DFT results

crystal	symmetry	theory	result
CrVS4	P-6m2	r2SCAN+rVV10	mean Bader charge (Cr) 1.30 e; mean Bader charge (V) 1.51 e; mean Bader charge (S) -0.70 e
Y3GeN	Cmcm	r2SCAN	mean Bader charge (Y) 1.42 e; mean Bader charge (Ge) -2.20 e; mean Bader charge (N) -2.06 e
CoVSe3	Ama2	r2SCAN+rVV10	mean Bader charge (Co) 0.59 e; mean Bader charge (V) 1.40 e; mean Bader charge (Se) -0.66 e
Pr2Zn5Sn	Cmcm	r2SCAN	mean Bader charge (Pr) 1.45 e; mean Bader charge (Zn) -0.36 e; mean Bader charge (Sn) -1.10 e
Sc4NiGe8	Pmm2	r2SCAN	mean Bader charge (Sc) 1.53 e; mean Bader charge (Ni) -0.62 e; mean Bader charge (Ge) -0.69 e
Y3Ga9Al2	Immm	r2SCAN	mean Bader charge (Y) 1.57 e; mean Bader charge (Ga) -0.67 e; mean Bader charge (Al) 0.67 e
Ra4Cu2Sc2O9	Fmmm	r2SCAN+U	mean Bader charge (Ra) 1.57 e; mean Bader charge (Cu) 0.87 e; mean Bader charge (Sc) 2.07 e; mean Bader charge (O) -1.35 e
Y2Pt9Al16	Immm	r2SCAN	mean Bader charge (Y) 1.78 e; mean Bader charge (Pt) -3.80 e; mean Bader charge (Al) 1.92 e
PbBi2Fe2TiO9	Cmm2	r2SCAN+U	mean Bader charge (Pb) 1.41 e; mean Bader charge (Bi) 1.96 e; mean Bader charge (Fe) 1.86 e; mean Bader charge (Ti) 2.31 e; mean Bader charge (O) -1.26 e
FeP3	Im-3	r2SCAN	mean Bader charge (Fe) 0.45 e; mean Bader charge (P) -0.15 e
LaSc	P4/mmm	r2SCAN	mean Bader charge (La) 0.28 e; mean Bader charge (Sc) -0.28 e
La4Pt2Au5	P2/m	r2SCAN	mean Bader charge (La) 1.64 e; mean Bader charge (Pt) -1.16 e; mean Bader charge (Au) -0.85 e
HfZrSnC	P-3m1	r2SCAN	mean Bader charge (Hf) 1.65 e; mean Bader charge (Zr) 1.60 e; mean Bader charge (Sn) -1.00 e; mean Bader charge (C) -2.25 e
SrPd2SnAs	P4/nmm	r2SCAN	mean Bader charge (Sr) 1.44 e; mean Bader charge (Pd) -0.63 e; mean Bader charge (Sn) 0.20 e; mean Bader charge (As) -0.37 e
Ti2AuC	R-3m	r2SCAN	mean Bader charge (Ti) 1.59 e; mean Bader charge (Au) -1.14 e; mean Bader charge (C) -2.04 e
Na3Ac2UTe6	C2/m	r2SCAN+rVV10	mean Bader charge (Na) 0.86 e; mean Bader charge (Ac) 1.90 e; mean Bader charge (U) 1.73 e; mean Bader charge (Te) -1.35 e